Formula	Space group	Functional	Result
K2 O3 Re1	P63/mcm, hexagonal	r2SCAN	r2SCAN gap without the coupling 2.59 eV
Ni3 O6 Pd1	R3, rhombohedral	r²SCAN+U	hole mass (in the ab plane) 1.4 m_e; hole mass (along c) 1.9 m_e
O24 Sb3 Sc11	P1, triclinic	r2SCAN	computed least direct gap with spin-orbit coupling 3.65 eV
Nb1 O24 P6 Ti3 V2	R3, rhombohedral	r²SCAN+U	net magnetic moment 0.00 μB/atom